Relaxed structures from a DFT study of Ga on As's site at the Ga core of the perfect 60° dislocation in GaAs (F-43m)

They can include metastable forms and reference structures, such as a clean host or a free molecule. Learned potentials proposed many of the starting structures, and made any amorphous part.

The defect in the dipole's cell (As287Ga289, charge -1, net moment 1 μB), relaxed in r2SCAN:
576
Lattice="18.9511 -19.7375 -0.8986 22.6495 19.7375 0.508 0 0 16.0337" pbc="T T T"
As 24.816 -0.432 -0.239
As 22.999 -3.709 0.006
Ga 18.333 -2.88 -0.004
Ga 25.305 -2.878 -0.012
Ga 23.18 -6.173 0.138
As 16.098 -3.754 0.085
As 20.645 -16.862 0.211
Ga 23.023 -16.028 0.207
As 23.187 -13.563 0.237
As 25.602 -10.284 0.231
Ga 20.927 -9.453 0.222
As 20.872 -6.993 0.162
As 27.975 -6.934 0.204
Ga 16.267 -6.195 0.223
Ga 30.42 -3.403 0.171
Ga 16.129 -16.031 0.27
As 16.279 -13.578 0.328
Ga 25.55 -12.768 0.252
Ga 18.581 -12.74 0.267
As 18.623 -10.285 0.267
Ga 27.943 -9.432 0.271
Ga 30.305 -5.9 0.311
Ga 14.069 -9.481 0.387
As 14.012 -7.059 0.39
Ga 11.645 -3.018 0.416
As 11.139 -0.643 0.386
As 11.785 -10.289 0.512
Ga 32.801 -2.716 0.517
Ga 9.474 -6.369 0.622
As 7.162 -7.05 0.726
As 9.471 -3.987 0.746
As 40.429 -0.436 0.665
As 33.565 -0.314 0.74
Ga 35.928 0.461 0.697
As 36.473 2.879 0.84
Ga 5.171 -2.856 0.877
Ga 1.196 0.44 1.049
Ga 32.136 3.967 1.006
Ga 34.443 7.042 0.962
As 5.711 -0.439 1.075
Ga 8.136 0.333 1.068
As 8.823 2.745 1.139
As 29.903 3.1 1.144
As 32.13 6.357 1.061
Ga 27.563 7.073 1.24
Ga 29.814 10.28 1.165
Ga 11.359 3.457 1.265
As 11.317 6.005 1.251
Ga 13.654 6.929 1.328
As 13.659 9.444 1.28
As 27.523 9.494 1.258
Ga 25.331 13.59 1.341
Ga 25.442 3.749 1.41
As 18.405 6.153 1.408
As 25.312 6.194 1.354
Ga 20.711 6.985 1.404
As 20.669 9.446 1.378
Ga 16 10.28 1.352
Ga 22.972 10.284 1.352
As 23.028 12.74 1.382
As 16.064 12.764 1.357
Ga 18.421 13.562 1.399
As 25.505 16.041 1.421
As 14.445 -0.543 1.545
As 16.253 2.835 1.462
As 23.208 2.861 1.502
Ga 18.555 3.688 1.491
As 18.627 16.025 1.459
Ga 20.995 16.863 1.467
As 21.361 -0.44 1.747
Ga 16.675 0.387 1.667
Ga 23.619 0.42 1.723
As 28.249 -0.341 1.757
As 19.514 -3.717 2.024
Ga 21.789 -2.882 1.982
Ga 30.279 0.873 2.04
As 26.556 -3.666 2.055
Ga 14.931 -2.928 2.072
Ga 28.88 -2.773 2.084
Ga 19.537 -16.025 2.224
Ga 22.039 -12.736 2.242
As 22.091 -10.271 2.23
Ga 24.421 -9.455 2.223
As 17.42 -7.014 2.228
As 24.385 -6.981 2.16
Ga 19.698 -6.172 2.158
Ga 26.718 -6.149 2.167
As 17.204 -16.884 2.261
As 19.71 -13.566 2.264
Ga 15.181 -12.73 2.347
As 29.123 -10.317 2.292
Ga 17.483 -9.46 2.277
As 31.49 -6.917 2.305
As 15.199 -10.295 2.376
Ga 12.871 -6.265 2.412
As 12.749 -3.852 2.399
Ga 10.639 -9.522 2.54
Ga 33.853 -6.109 2.459
As 34.051 -3.623 2.485
As 10.614 -7.123 2.599
Ga 36.459 -2.868 2.579
As 36.984 -0.431 2.688
Ga 39.355 0.417 2.682
Ga 6.074 -6.207 2.755
Ga 8.461 -3.094 2.792
Ga 32.593 0.722 2.758
As 6.159 -3.776 2.856
Ga 35.461 3.788 2.863
As 35.539 6.211 2.945
As 2.273 -0.414 3.047
As 33.169 3.085 2.981
As 9.048 -0.727 3.095
Ga 4.65 0.437 3.077
As 5.205 2.864 3.108
Ga 7.654 3.622 3.138
Ga 30.996 7.114 3.089
As 30.965 9.516 3.147
Ga 28.763 3.897 3.164
As 7.761 6.112 3.162
As 28.718 6.307 3.226
Ga 10.14 6.898 3.235
As 12.669 2.707 3.308
As 24.112 9.459 3.349
Ga 12.5 10.317 3.275
Ga 26.394 10.306 3.279
As 26.426 12.742 3.329
Ga 13.145 0.237 3.427
As 26.592 2.924 3.422
Ga 14.989 3.638 3.423
As 14.88 6.122 3.357
As 21.882 6.161 3.412
Ga 17.206 6.97 3.399
Ga 24.16 7.01 3.362
As 17.18 9.445 3.364
Ga 19.507 10.267 3.382
As 19.573 12.732 3.4
Ga 21.9 13.567 3.396
Ga 24.434 16.89 3.441
As 19.765 2.858 3.52
Ga 22.039 3.704 3.491
As 22.101 16.025 3.461
As 17.898 -0.445 3.719
Ga 20.158 0.411 3.71
Ga 27.037 0.507 3.719
As 24.819 -0.433 3.773
As 22.999 -3.711 4.021
Ga 18.334 -2.88 4.006
Ga 25.302 -2.873 4.024
Ga 23.181 -6.175 4.147
As 16.098 -3.754 4.094
As 20.648 -16.86 4.221
Ga 23.026 -16.025 4.216
As 23.191 -13.558 4.245
As 25.609 -10.273 4.238
Ga 20.927 -9.454 4.231
As 20.872 -6.993 4.172
As 27.964 -6.918 4.207
Ga 16.268 -6.194 4.232
As 30.355 -3.448 4.173
Ga 16.122 -16.038 4.277
As 16.276 -13.582 4.337
Ga 25.556 -12.763 4.26
Ga 18.579 -12.742 4.275
As 18.623 -10.286 4.276
Ga 27.959 -9.435 4.275
Ga 30.321 -6.004 4.269
Ga 14.069 -9.481 4.395
As 14.012 -7.058 4.399
Ga 11.644 -3.018 4.424
As 11.138 -0.643 4.393
As 11.785 -10.289 4.521
Ga 32.903 -2.755 4.482
Ga 9.474 -6.37 4.63
As 7.162 -7.05 4.734
As 40.435 -0.435 4.677
As 33.505 -0.321 4.737
Ga 35.914 0.44 4.698
As 9.471 -3.987 4.754
As 36.461 2.867 4.847
Ga 5.171 -2.856 4.886
Ga 32.139 3.968 5.016
Ga 34.444 7.042 4.971
As 5.71 -0.439 5.083
Ga 8.135 0.332 5.077
Ga 1.201 0.441 5.06
As 8.823 2.744 5.147
As 32.131 6.358 5.07
As 29.903 3.109 5.153
Ga 27.563 7.073 5.248
Ga 29.814 10.28 5.173
Ga 11.359 3.455 5.274
As 11.317 6.003 5.26
Ga 13.656 6.919 5.342
As 13.665 9.432 5.295
As 27.523 9.494 5.266
Ga 25.444 3.746 5.423
As 18.405 6.153 5.417
As 25.312 6.191 5.362
Ga 20.711 6.984 5.412
As 20.67 9.445 5.386
Ga 16.005 10.274 5.362
Ga 22.972 10.284 5.361
As 23.028 12.74 5.39
As 16.07 12.761 5.364
Ga 18.428 13.559 5.41
Ga 25.332 13.589 5.35
As 25.505 16.041 5.43
As 16.253 2.835 5.471
As 23.21 2.86 5.511
Ga 18.554 3.687 5.499
As 18.639 16.022 5.473
Ga 21.005 16.864 5.48
As 14.444 -0.543 5.553
Ga 16.674 0.387 5.675
Ga 23.62 0.419 5.738
As 21.362 -0.441 5.756
As 28.273 -0.36 5.77
As 19.514 -3.717 6.034
Ga 21.789 -2.882 5.997
As 26.604 -3.658 6.063
Ga 14.93 -2.928 6.08
Ga 28.955 -2.778 6.109
Ga 30.271 0.898 6.068
Ga 19.537 -16.023 6.232
Ga 22.041 -12.733 6.25
As 22.095 -10.268 6.238
Ga 24.427 -9.452 6.232
As 17.42 -7.014 6.237
As 24.392 -6.976 6.168
Ga 19.699 -6.172 6.168
Ga 26.725 -6.14 6.188
As 17.201 -16.884 6.269
As 19.711 -13.564 6.272
As 29.121 -10.315 6.302
Ga 17.483 -9.461 6.286
As 31.482 -6.888 6.322
Ga 15.181 -12.731 6.355
As 15.199 -10.296 6.384
Ga 12.87 -6.265 6.421
As 12.748 -3.852 6.407
Ga 10.639 -9.522 6.548
Ga 33.861 -6.123 6.464
As 34.023 -3.637 6.515
As 10.613 -7.123 6.607
Ga 36.457 -2.866 6.578
As 36.971 -0.432 6.696
Ga 39.352 0.419 6.687
Ga 6.075 -6.207 6.763
Ga 8.462 -3.094 6.801
Ga 32.577 0.724 6.786
As 6.16 -3.776 6.864
Ga 35.462 3.786 6.871
As 33.171 3.083 6.989
As 35.539 6.21 6.953
As 9.049 -0.727 7.103
As 2.275 -0.414 7.058
Ga 4.652 0.438 7.087
As 5.207 2.865 7.117
Ga 7.655 3.623 7.147
Ga 30.996 7.114 7.098
Ga 28.762 3.901 7.176
As 7.762 6.114 7.171
As 28.717 6.31 7.236
Ga 10.142 6.895 7.243
As 30.964 9.516 7.155
As 12.669 2.706 7.317
Ga 12.494 10.32 7.271
Ga 26.395 10.305 7.287
As 26.427 12.741 7.337
Ga 13.146 0.237 7.436
As 26.598 2.911 7.429
Ga 14.991 3.635 7.434
As 14.882 6.118 7.369
As 21.882 6.16 7.42
Ga 17.208 6.967 7.409
Ga 24.159 7.012 7.369
As 17.183 9.443 7.374
As 24.112 9.46 7.356
Ga 19.511 10.265 7.392
As 19.576 12.729 7.411
Ga 21.903 13.566 7.406
As 19.764 2.858 7.528
Ga 22.039 3.703 7.5
As 22.105 16.023 7.473
Ga 24.437 16.89 7.452
As 17.896 -0.446 7.726
Ga 20.156 0.411 7.719
Ga 27.05 0.491 7.732
As 24.824 -0.434 7.784
As 23.017 -3.708 8.027
Ga 18.331 -2.88 8.014
Ga 25.329 -2.873 8.032
As 16.096 -3.755 8.102
As 20.646 -16.86 8.228
Ga 23.026 -16.024 8.225
As 25.61 -10.272 8.248
Ga 20.929 -9.452 8.24
As 20.876 -6.991 8.18
As 27.962 -6.916 8.225
Ga 16.267 -6.195 8.24
Ga 23.185 -6.172 8.158
As 30.342 -3.435 8.208
Ga 16.122 -16.038 8.287
As 16.276 -13.582 8.345
As 23.191 -13.557 8.254
Ga 25.556 -12.762 8.269
Ga 18.58 -12.741 8.284
As 18.624 -10.285 8.284
Ga 27.959 -9.435 8.289
Ga 30.309 -5.992 8.297
Ga 14.068 -9.481 8.404
As 14.011 -7.059 8.407
Ga 11.644 -3.018 8.433
As 11.139 -0.644 8.402
As 11.784 -10.29 8.529
Ga 32.883 -2.745 8.514
Ga 9.474 -6.37 8.639
As 7.162 -7.05 8.743
As 40.427 -0.435 8.684
Ga 35.912 0.44 8.713
As 9.47 -3.987 8.762
As 33.501 -0.319 8.754
Ga 5.174 -2.856 8.894
As 36.461 2.866 8.856
Ga 32.139 3.966 9.026
Ga 34.444 7.041 8.979
As 5.713 -0.439 9.092
Ga 8.137 0.333 9.085
Ga 1.198 0.442 9.067
As 32.131 6.356 9.078
As 8.824 2.745 9.156
As 29.902 3.109 9.163
Ga 29.814 10.28 9.182
Ga 11.36 3.455 9.283
As 11.317 6.005 9.269
Ga 13.654 6.926 9.347
Ga 27.563 7.073 9.258
As 13.659 9.447 9.299
As 27.523 9.494 9.275
Ga 25.443 3.748 9.423
As 18.407 6.152 9.426
As 25.312 6.192 9.367
Ga 20.712 6.982 9.42
As 20.672 9.443 9.395
Ga 16.005 10.273 9.369
Ga 22.974 10.283 9.369
As 23.031 12.738 9.399
As 16.067 12.761 9.377
Ga 18.426 13.558 9.417
Ga 25.334 13.588 9.359
As 25.51 16.04 9.438
As 16.254 2.832 9.48
As 23.209 2.86 9.517
Ga 18.556 3.686 9.508
As 18.625 16.022 9.479
Ga 20.998 16.864 9.485
As 14.445 -0.543 9.562
Ga 16.674 0.385 9.684
Ga 23.618 0.418 9.746
As 21.36 -0.44 9.761
As 28.269 -0.359 9.793
As 19.515 -3.717 10.037
Ga 21.79 -2.882 9.998
As 26.607 -3.653 10.084
Ga 14.93 -2.929 10.088
Ga 30.266 0.898 10.083
Ga 19.536 -16.023 10.241
As 22.095 -10.267 10.247
Ga 24.427 -9.45 10.244
As 17.42 -7.014 10.244
As 24.393 -6.974 10.18
Ga 19.699 -6.172 10.175
Ga 26.724 -6.134 10.211
Ga 28.962 -2.776 10.161
As 17.2 -16.884 10.278
As 19.71 -13.564 10.281
Ga 22.041 -12.733 10.259
As 29.121 -10.313 10.315
Ga 17.483 -9.46 10.293
As 31.477 -6.879 10.341
Ga 15.181 -12.731 10.364
As 15.199 -10.296 10.392
Ga 12.87 -6.265 10.429
As 12.748 -3.852 10.416
Ga 33.857 -6.12 10.478
As 34.015 -3.635 10.533
Ga 10.639 -9.521 10.557
As 10.613 -7.123 10.615
Ga 36.451 -2.865 10.591
As 36.966 -0.432 10.71
Ga 39.349 0.419 10.698
Ga 6.075 -6.207 10.772
Ga 8.462 -3.094 10.81
Ga 32.569 0.724 10.807
As 6.161 -3.776 10.873
Ga 35.462 3.786 10.882
As 33.171 3.083 10.998
As 35.539 6.21 10.962
As 9.05 -0.727 11.112
As 2.275 -0.414 11.063
Ga 4.652 0.438 11.093
As 5.207 2.865 11.125
Ga 30.996 7.115 11.106
Ga 7.655 3.624 11.155
Ga 28.764 3.901 11.189
As 7.762 6.115 11.18
As 28.719 6.31 11.245
As 30.965 9.517 11.163
As 12.669 2.706 11.325
Ga 10.142 6.897 11.252
Ga 12.492 10.327 11.283
Ga 26.395 10.305 11.296
As 26.427 12.741 11.346
Ga 13.146 0.236 11.444
As 26.591 2.929 11.432
Ga 14.99 3.636 11.44
As 14.881 6.12 11.373
As 21.883 6.16 11.429
Ga 17.208 6.968 11.416
Ga 24.161 7.009 11.377
As 17.182 9.444 11.382
As 24.113 9.458 11.365
Ga 19.51 10.264 11.399
As 19.575 12.729 11.418
Ga 21.902 13.565 11.412
As 19.766 2.858 11.536
Ga 22.04 3.703 11.507
As 22.105 16.023 11.476
Ga 24.438 16.89 11.456
As 17.897 -0.446 11.735
Ga 20.158 0.41 11.726
Ga 27.033 0.52 11.739
As 24.818 -0.431 11.787
As 23.005 -3.707 12.029
Ga 18.333 -2.881 12.021
Ga 25.312 -2.873 12.044
As 16.097 -3.754 12.109
As 20.647 -16.86 12.236
Ga 23.026 -16.024 12.233
Ga 20.927 -9.453 12.248
As 20.874 -6.992 12.187
As 27.963 -6.912 12.241
Ga 16.267 -6.194 12.248
Ga 23.182 -6.171 12.168
Ga 16.121 -16.038 12.297
As 23.191 -13.557 12.262
Ga 25.556 -12.761 12.279
Ga 18.579 -12.742 12.292
As 18.623 -10.286 12.292
As 25.61 -10.271 12.258
Ga 27.958 -9.429 12.303
Ga 30.312 -5.978 12.33
As 30.322 -3.424 12.262
As 16.275 -13.583 12.353
Ga 14.069 -9.481 12.412
As 14.011 -7.058 12.415
Ga 11.645 -3.018 12.442
As 11.139 -0.643 12.411
As 11.785 -10.289 12.537
Ga 32.874 -2.76 12.549
Ga 9.475 -6.37 12.647
As 40.433 -0.436 12.689
Ga 35.905 0.439 12.73
As 7.162 -7.05 12.752
As 9.471 -3.987 12.771
As 33.494 -0.324 12.771
Ga 5.172 -2.856 12.902
As 36.46 2.866 12.866
Ga 32.138 3.968 13.034
Ga 34.444 7.043 12.988
As 5.711 -0.44 13.1
Ga 8.136 0.332 13.093
Ga 1.2 0.441 13.073
As 32.131 6.358 13.086
As 8.824 2.744 13.164
As 29.908 3.098 13.171
Ga 29.814 10.28 13.19
Ga 11.359 3.455 13.291
As 11.316 6.004 13.277
Ga 27.563 7.074 13.267
As 13.661 9.442 13.304
As 27.523 9.495 13.284
Ga 25.442 3.749 13.435
As 18.406 6.153 13.434
As 25.312 6.193 13.378
Ga 13.654 6.924 13.352
Ga 20.712 6.984 13.429
As 20.67 9.445 13.403
Ga 16.002 10.276 13.377
Ga 22.973 10.283 13.377
As 23.029 12.739 13.407
As 16.064 12.763 13.387
Ga 18.424 13.559 13.424
Ga 25.332 13.589 13.367
As 25.506 16.041 13.446
As 16.254 2.834 13.488
As 23.208 2.861 13.526
Ga 18.556 3.687 13.516
As 18.635 16.022 13.482
Ga 21.002 16.863 13.489
As 14.445 -0.543 13.57
Ga 16.675 0.386 13.692
As 21.36 -0.44 13.77
As 28.244 -0.335 13.766
Ga 23.618 0.42 13.75
As 19.513 -3.717 14.046
Ga 21.787 -2.883 14.005
As 26.599 -3.641 14.069
Ga 14.932 -2.929 14.097
Ga 30.262 0.884 14.108
Ga 19.536 -16.024 14.248
As 24.392 -6.974 14.186
Ga 19.698 -6.172 14.183
Ga 26.722 -6.124 14.227
As 17.203 -16.885 14.286
As 19.71 -13.565 14.288
Ga 22.039 -12.734 14.267
As 22.093 -10.268 14.254
As 29.122 -10.314 14.324
Ga 17.483 -9.46 14.302
Ga 24.423 -9.45 14.252
As 17.419 -7.014 14.252
Ga 28.94 -2.715 14.272
Ga 15.181 -12.731 14.372
As 15.199 -10.296 14.401
As 31.473 -6.891 14.364
Ga 12.871 -6.265 14.438
As 12.749 -3.852 14.425
Ga 33.847 -6.104 14.484
Ga 10.639 -9.521 14.565
As 10.614 -7.123 14.624
As 34.035 -3.624 14.561
Ga 36.45 -2.869 14.589
As 36.98 -0.433 14.715
Ga 39.352 0.417 14.701
Ga 6.074 -6.207 14.78
Ga 8.461 -3.094 14.818
Ga 32.575 0.719 14.834
As 6.16 -3.776 14.881
Ga 35.461 3.787 14.891
As 33.17 3.084 15.005
As 35.539 6.211 14.97
As 9.049 -0.727 15.12
As 2.273 -0.415 15.072
Ga 4.65 0.437 15.102
As 5.206 2.864 15.133
Ga 30.996 7.115 15.114
Ga 7.654 3.623 15.163
Ga 28.766 3.898 15.19
As 7.761 6.113 15.188
As 30.965 9.517 15.172
As 12.669 2.707 15.334
As 28.719 6.308 15.252
Ga 10.141 6.899 15.26
Ga 12.494 10.332 15.285
Ga 26.394 10.306 15.304
As 26.592 2.928 15.445
Ga 14.99 3.638 15.448
As 14.88 6.122 15.381
As 21.882 6.161 15.438
Ga 17.207 6.97 15.424
Ga 24.16 7.011 15.386
As 17.18 9.446 15.39
As 24.112 9.459 15.374
Ga 19.507 10.267 15.407
As 19.573 12.732 15.426
As 26.426 12.742 15.354
Ga 21.9 13.566 15.421
Ga 13.146 0.237 15.453
As 19.765 2.858 15.545
Ga 22.039 3.705 15.515
As 22.101 16.024 15.486
Ga 24.434 16.89 15.466
As 17.897 -0.446 15.744
Ga 20.158 0.411 15.734
Ga 27.035 0.512 15.73
